Computed values

Task: estimate the PBEsol on HSE06 geometries result for Al on Sn's site next to Ga on Sn's site in rutile SnO2 (P42/mnm) (charge -1, spin 1/2, about Cs symmetry, nucleus: Sn with 6 O at 2.04 to 2.19 Å, 2.19 Å from the atom with the most spin) (remark: the isotropic part lacks core polarization).
Answer: isotropic component of the tin-119 hyperfine tensor 188 MHz and ¹¹⁹Sn dipolar hyperfine coupling T (A∥ = a_iso + 2T) 5.92 MHz